Formula & Space group & Functional & Result \\
\hline
PtS & P42/m & Boltzmann equation in r2SCAN & Wigner coherence term as a fraction of the total lattice thermal conductivity at room temperature (r2SCAN, Boltzmann transport) 0.30 %; κ$_{ph}$ anisotropy ratio (max/min, 300 K, r2SCAN-BTE) 1.11; lattice thermal conductivity along the least conductive direction at room temperature (BTE, r2SCAN) 29.85 W m⁻¹ K⁻¹; mean relative phonon linewidth at room temperature (BTE, r2SCAN) 0.15 %; κ$_l$,avg at room temperature (r²SCAN) 32.1 W m⁻¹ K⁻¹ \\
CuHg$_2$AlTe$_4$ & Pmn2$_1$, no. 31 & Boltzmann equation in r2SCAN+rVV10 & Wigner coherence term as a fraction of the total lattice thermal conductivity at room temperature (r2SCAN, Boltzmann transport) 7.90 %; κ$_{ph}$ anisotropy ratio (max/min, 300 K, r2SCAN-BTE) 1.66; lattice thermal conductivity along the least conductive direction at room temperature (BTE, r2SCAN) 0.83 W m⁻¹ K⁻¹; mean relative phonon linewidth at room temperature (BTE, r2SCAN) 4.37 %; mean phonon thermal conductivity κ$_{ph}$ at room temperature calculated using r2SCAN with van der Waals corrections 1.07 W m⁻¹ K⁻¹ \\